Simulation summary

compound	system	theory	remark	relative energy (on-surface nitrogen taken as zero) [eV]
N at a subsurface interstitial site of Mo(111)	3 N adatoms per cell (5.8 nm⁻²), the most weakly bound one moved to its preferred site between 2.15 and 4.3 Å deep while the rest remain adsorbed	rev-vdW-DF2	this method missed its lab check on pure metals	1.44
subsurface interstitial N under the stepped Ru(10-15) surface	the most weakly bound atom of an adsorbed layer of 9.9 N atoms/nm² (10 per cell), with the others left on the surface, most stable site up to 2.15 Å deep	BEEF-vdW on rescaled rev-vdW-DF2 geometries	the same calculation in rev-vdW-DF2 missed its lab check on pure metals; reference state: metastable, as a structure with two adatoms bonded lies lower	0.10